Computed values

At the r2SCAN level, NiAl (space group Pm-3m) (in biaxial tension in (100), equal strains in the plane, free along its normal) (remark: past the first instability in r2SCAN) shows a d(Ni–Ni) of the most stretched bond at a biaxial strain of 8% of 3.089 Å, a d(Ni–Ni) of the most stretched bond at a biaxial strain of 10% of 3.146 Å, a d(Ni–Ni) of the most stretched bond at a biaxial strain of 12% of 3.204 Å, a d(Ni–Ni) of the most stretched bond at a biaxial strain of 14% of 3.261 Å, a d(Ni–Ni) of the most stretched bond at a biaxial strain of 16% of 3.318 Å and a d(Ni–Ni) of the most stretched bond at a biaxial strain of 18% of 3.375 Å.